DFT results

crystal & space group & system & theory & remark & result \\
\hline
gaseous Ru(dmbd)(CO)2 & - & name: dicarbonyl(2,3-dimethylbutadiene)ruthenium & PBE0-D3(BJ)//ωB97X-D3(BJ) & not checked against measurements & vertical ionization energy 7.84 eV; adiabatic ionization energy 6.87 eV; vertical electron affinity 0.92 eV; adiabatic electron affinity 1.23 eV; anion vertical detachment energy 1.51 eV \\
low quartz (silica) & - & defect pair of a C-on-Si substitution and a P-on-Si substitution (C(Si)–P(Si)), charge +1, C1 symmetry, local vibrational mode: the highest of 4 & PBEsol at r2SCAN's lattice & its lab check passed, but had no case like this & harmonic wavenumber 1514 cm-1 \\
gas-phase reaction Mg(Me-amd)2 + H2O → Mg(OH)(Me-amd) + HMe-amd & - & Me-amd: N,N'-dimethylacetamidinato & transition-state theory on CCSD(T)//PBE0-D3(BJ) & not checked against measurements; the saddle lies below the separated products; the reactants first form a complex; the barrier from the reactants' complex may be much higher & log10 of the rate per molecule in s⁻¹ under 100 Pa of the co-reactant (200 °C) 3.5; log10 of the rate per molecule in s⁻¹ under 100 Pa of the co-reactant (300 °C) 4.6; log10 of the rate per molecule in s⁻¹ under 100 Pa of the co-reactant (400 °C) 5.0 \\
monoclinic hafnium oxide & P21/c, No. 14 & defect pair of a Nb-on-Hf substitution and an O vacancy (Nb(Hf)–V(O)), on the O site with 4 Hf neighbours at a mean 2.20 Å, net spin 0 μB at charge +1 and 1 μB at charge 0 & r2SCAN meta-GGA & this method missed its lab check & transition level above valence band (+1/0) 3.19 eV; transition level below conduction band (+1/0) 1.40 eV \\
transition state of the gas-phase reaction Hf(MeCp)2(CH3)2 + SiH3NHSiH3 → Hf(N(SiH3)2)(MeCp)2(CH3) + CH4 & - & singlet path; second reactant: a molecular model of an imide bridge; surface modeled: silicon nitride & ωB97X-D3(BJ) & - & Hf-C distance (breaking bond) 2.58 Å; Hf-C Mayer bond order (breaking bond) 0.67; H-N distance (breaking bond) 1.21 Å; H-N Mayer bond order (breaking bond) 0.37; Hf-N distance (forming bond) 2.42 Å; Hf-N Mayer bond order (forming bond) 0.36 \\
NH2/NH-terminated amorphous Si3N4 (4.3 NH2/nm², 4.3 NH/nm²) & - & reaction [C5HF6O2]* + HfCp(NMe2)3 → NMe2* + [C5HF6O2]Hf(C5H5)(NMe2)2 (HfCp(NMe2)3 = (cyclopentadienyl)tris(dimethylamido)hafnium) at a full inhibitor layer of hexafluoroacetylacetone (enol) (bound by Hhfac + NH2* → C5HO2F6* + NH3; 1.7 per nm²), less one molecule per cell,, 1.16 nm² cell & rev-vdW-DF2//r2SCAN+rVV10 & not checked against measurements; a higher saddle may lie on the way; from a constrained structure, not a true saddle; its edge-sharing tetrahedra may be unusually reactive; one patch of a glass that a learned potential made; other bonds change too; the slab has a lower form & transition-state energy (relative to the separated reactants) 1.40 eV; activation barrier (from the adsorbed state) 2.36 eV \\
melt-quenched amorphous InGaZnO4 (quench rate 270 K/ps) & - & O atom (neighbours Ga at 1.89 Å (which has 3 O), Zn at 2.03 Å (4 O), Ga at 2.10 Å (5 O), In at 2.28 Å (6 O); 2.68 Å from the defect) at an O vacancy (charge +1; the missing O was bonded to 1 In, 1 Ga and 2 Zn; nearest metals Ga at 1.7 Å, In at 2.4 Å, Zn at 2.4 Å, Zn at 2.9 Å and Zn at 3.4 Å) & HSE06 on r2SCAN geometries & a learned potential made the glass; the structure isn't a minimum in HSE06; this form is never the stable one in HSE06 & net s spin on the atom (in its PAW sphere) 0.005 electrons; net p spin on the atom (in its PAW sphere) 0.045 electrons \\
gas-phase reaction Rh(Me-amd)(C2H4)2 → Rh(Me-amd)(C2H4) + C2H4 & - & Me-amd: N,N'-dimethylacetamidinato & CCSD(T)//PBE0-D3(BJ) & not checked against measurements & bond dissociation enthalpy at 298 K 168.5 kJ/mol \\
supported Cu_6 cluster on W(110) with a half-monolayer (2×1) adlayer of O in 3-fold hollows & - & lowest form found, unreacted with the surface & RPBE & the same calculation in r2SCAN+rVV10 missed its lab check; a larger cell may hold a lower, longer shape; rests on an intact structure that is metastable against reacting with the surface & binding energy per atom against isolated adatoms (positive if bound) 0.05 eV; energy to detach one atom as an isolated adatom 0.03 eV; energy per atom relative to the bulk metal 0.66 eV; binding energy per atom against free atoms (positive if bound) 2.38 eV; energy to split into adsorbed clusters of 3 and 3 atoms -0.78 eV \\
isolated system of one neutral sulfur atom and one neutral niobium atom & - & lowest electronic state found, classical scattering by the repulsive part of the potential, by centre-of-mass energy & scalar-relativistic CCSD(T) & not checked against measurements & momentum-transfer cross section (at 100 eV) 3.89 Å²; momentum-transfer cross section (at 300 eV) 2.38 Å²; momentum-transfer cross section (at 1000 eV) 1.17 Å²; momentum-transfer cross section (at 3000 eV) 0.563 Å² \\
OH⁺ formation by elimination of neutral SiF(OH)2 from gas-phase SiF(OH)3⁺ & - & - & ωB97M-V//ωB97X-D3(BJ) & not checked against measurements & dissociation energy at 0 K 7.50 eV \\
H-passivated Si(001)-(2×1) with −1.5% biaxial in-plane strain & - & reaction H* + H* → H2(g) (recombinative desorption) with one atom from each of two neighbouring top atoms that aren't dimerised (SiH-H and SiH-H), 2.29 nm² cell & RPBE//r2SCAN+rVV10 & not checked against measurements & reaction energy (to the separated products) -0.14 eV; reaction energy (to the adsorbed products, before desorption) -0.12 eV; desorption energy of the gaseous product -0.02 eV \\
reaction Cu(hfac)(vtms)* → Cu(CF3C(O)CC(CF3)O)(vtms)* + H* on Al-terminated θ-CuAl2(001) precovered with 15.9 Al per nm² & - & 1.83 nm² cell, hfac: hexafluoroacetylacetonate, vtms: vinyltrimethylsilane, SiC5H12 & r2SCAN+rVV10//rev-vdW-DF2 & the same calculation in rev-vdW-DF2 missed its lab check on clean surfaces' barriers; the barrier may be far too high, as the path may not begin at the reactant's lowest pose; the clean surface was searched harder than the layer & energy of the transition state less that on the clean surface, both relative to the gas 1.46 eV \\
the aqueous cleavage of the Ge-Ge bond of GeH2(GeH3)-GeH3 (a cluster model of germanium) by NH2O⁻ & - & 3 further explicit waters, etchant at 1 mol/L, direct path with no adduct & ωB97M-V/SMD//B3LYP-D4 & this method missed its lab check & Gibbs energy of the reactant complex relative to the separated reactants (25 °C) 18.8 kJ/mol; Gibbs energy of the intermediate relative to the separated reactants (with the bond broken and a new group on the center, 25 °C) 71.6 kJ/mol; Gibbs energy of the second transition state relative to the separated reactants (H transfer, 25 °C) 116.6 kJ/mol; Gibbs energy of the product complex relative to the separated reactants (25 °C) 33.9 kJ/mol \\
bare α-MoO3(010) & - & ligand transfer O* + Hacac → O-H* + acac*, which hands acac to a top Mo atom (originally bonded to 6 O), 1.29 nm² cell & r2SCAN+rVV10 & the slab may be too thin & length of the new O-Mo bond in the product 2.13 Å; length of the new H-O bond in the product 0.98 Å \\
amorphous WO3 with 4.1 OH per nm² (a model of tungsten's native oxide) versus amorphous SiO2 with 4.1 OH per nm² & - & initial uptake of dicarbonyl(cyclopentadienyl)(ethyl)ruthenium with no inhibitor, precursor at 10 Pa & transition-state theory on rev-vdW-DF2//r2SCAN+rVV10 (no better than guessing on published processes) & this method missed its lab check on sticking probabilities; first steps on ideal surfaces, not a film's selectivity; one patch of a glass that a learned potential made; the slab has a lower form; this approach missed its lab check on selectivity; uptake on SiO2 is rough; uptake on oxidised W may be too low & log10 of the uptake rate on oxidised W over that on SiO2 (150 °C) 1.3; log10 of the uptake rate on oxidised W over that on SiO2 (250 °C) 1.1; log10 of the uptake rate on oxidised W over that on SiO2 (350 °C) 0.9 \\
bare molybdenum(110) & - & reaction SiH2(NEt2)2 → SiH(NEt2)2* + H* (SiH2(NEt2)2 = bis(diethylamino)silane) at a full inhibitor layer of aniline (bound by aniline → C6H6N* + ½ H2; 2.6 per nm²), less one molecule per cell,, 1.54 nm² cell & r2SCAN+rVV10 & - & reacting Si-H distance at the transition state 2.15 Å; reacting H-Mo distance at the transition state 3.09 Å \\
N(CH3)2 adsorbed on the Si-terminated C54 TiSi2(111) surface & - & - & optB88-vdW//rev-vdW-DF2 & the same calculation in rev-vdW-DF2 missed its lab check & formation energy (against CH4(g), NH3(g) and H2(g)) 0.92 eV \\
initially unpassivated aluminum (110) surface with oxygen adsorbed to an areal density of 17.8 atoms/nm² & - & 0.90 nm² cell & RPBE//r2SCAN+rVV10 & a rebuilt layer, which a real surface needn't reach; r2SCAN+rVV10 missed its lab check on level shifts & work function 4.06 eV; change in work function from the unmodified surface 0.03 eV \\
gaseous SnH2(AsH3)⁺ & - & doublet, cation of: (arsine)dihydridotin & ωB97X-D3(BJ) & - & Hirshfeld charge on the Sn atom 0.51 e; Hirshfeld charge on each lone H on the central Sn -0.02 e; Hirshfeld charge on the arsine ligand 0.53 e; Hirshfeld spin population on the Sn atom 0.76; Hirshfeld spin population on each lone H on the central Sn 0.08; Hirshfeld spin population on the arsine ligand 0.08 \\
clean (110) surface of RuAl & - & surface Al atom (bonded to 6 Ru and 4 Al, and to Al of the adsorbate; 0.1 Å below the adsorbate-free surface's top heavy atom) beside intact adsorbed AlMe2Cl, coverage 1.00 per nm² & r2SCAN ΔSCF on r2SCAN+rVV10 geometries & its lab check passed, but had no case like this; at best metastable, as a reacted form is lower & core-level Al 2p3/2 binding-energy shift (relative to the substrate's own line) 0.11 eV; initial-state part of the Al 2p3/2 shift (relative to the substrate's own line) 0.28 eV; final-state (screening) part of the Al 2p3/2 shift (relative to the substrate's own line) -0.17 eV \\
Mo3Al & Pm-3n & (110) surface, outer planes as cut: Mo2/Mo2/Al2/Mo2 at depths of 0.0/0.9/1.8/2.6 Å & RPBE//rev-vdW-DF2 & not checked against measurements & surface energy (at mid-range chemical potentials) 3.23 J/m² \\
CH3C(O)CHC(CH2)O + O → CH2C(O)CHC(CH2)O + OH reaction with all species adsorbed on Ru(0001) & - & - & RPBE//rev-vdW-DF2 & not checked against measurements & reaction energy (each species adsorbed separately) 0.20 eV \\
tantalum disilicide (TaSi2) & P6222, No. 180 & interstitial B (B(i)) & r2SCAN meta-GGA & not checked against measurements & formation energy relative to that of B's most stable site (extreme Ta-rich limit, where a native defect costs no energy) 1.25 eV; formation energy relative to that of B's most stable site (extreme Si-rich limit, where a native defect costs no energy) 0.00 eV; formation energy relative to that of B's most stable site (chemical potentials midway between their two extremes) 0.21 eV \\
solid Y2(C2H12B2N)6 (C2H12B2N has SMILES [BH3-][N+]([BH3-])(C)C) & - & molecular crystal, space group Pna21, 4 formula units per primitive cell & rev-vdW-DF2 & - & density 1.118 g/cm³; shortest lattice constant 9.265 Å; middle lattice constant 13.873 Å; longest lattice constant 28.114 Å \\
interstitial H near the a-HfO2/a-In2O3 interface & - & 6.8 Å into the amorphous In2O3 from interface 2, bonded to 1 O at charge +1, bonded to 2 In at charge -1 & HSE06 hybrid DFT & one site in one model; this method missed its lab check & isotropic H-1 hyperfine coupling of the atom with the most spin (charge state 0) 1149.1 MHz \\
antipolar orthorhombic (Pbca) ZrO2 with Ge on 12.5% of the cation sites, with the dopants clustered on neighbouring sites & - & stress-free, Zr28Ge4O64 cell & r2SCAN+rVV10 & not checked against measurements & shortest edge of the pseudocubic cell 4.986 Å; middle edge of the pseudocubic cell 5.048 Å; longest edge of the pseudocubic cell 5.253 Å \\
the gas-phase dissociative electron attachment e⁻ + BMe(NH2)2 → BMe(NH2)⁻ + NH2 & - & - & ωB97M-V//ωB97X-D3(BJ) & not checked against measurements & thermochemical threshold energy at 0 K 5.52 eV \\
dissociative electron ionisation of isolated RuF2(CO)2 (products: RuF2(CO), CO⁺, 2 e⁻) & - & - & B2GP-PLYP-D3(BJ)//ωB97X-D3(BJ) & not checked against measurements; a ground state's spin is unsure & thermochemical threshold energy at 0 K 15.52 eV \\
the gas-phase oxidative addition Rh(acac) + SiH2Cl2 → Rh(SiH2Cl)(acac)Cl & - & acac: acetylacetonate & r2SCAN-D4//ωB97X-D3(BJ) & the same calculation in ωB97M-V missed its lab check on activation energies; a ground state's spin is unsure & transition-state enthalpy at 298 K (relative to the separated reactants, singlet path, step 2 of 2) -195.6 kJ/mol \\
gas-phase reaction BH2(OMe) → BH3 + HCHO & - & - & PBE0-D3(BJ)//ωB97M-V & not checked against measurements; the saddle lies below the separated products & activation enthalpy at 298 K (one step) 236.1 kJ/mol \\
(111) face of bare copper & - & ordered monolayer of the alkyne C6H10 (R-C≡CH → RCC* + ½ H2, R = butyl), 4.55 molecules per nm², 1 per cell & optB88-vdW on rev-vdW-DF2 geometries & this kind of calculation missed its lab check; such changes were mostly too negative; noisy by about 0.05 eV & change in work function on coating -1.92 eV \\